Calculated properties

Calculations on InGaAl3N5 (Imm2) with HSE yield a computed band gap of 3.0 eV. Calculations on InGa5Sb6 (P3m1) with MACE-MPA-0+D3(BJ) (machine-learned potential) yield a shear modulus (Hill average) of 23.33 GPa, a Young's modulus (Hill average) of 60.87 GPa, an elastic constant C11 of 90.06 GPa, an elastic constant C12 of 35.09 GPa, an elastic constant C13 of 29.13 GPa and an elastic constant C33 of 100.5 GPa.